Simulation summary

boron nitride (F-43m) was studied in r2SCAN, where its QTAIM atomic charge of N surrounded by 4 B equals -2.25 e and its QTAIM atomic charge of B surrounded by 4 N equals 2.25 e.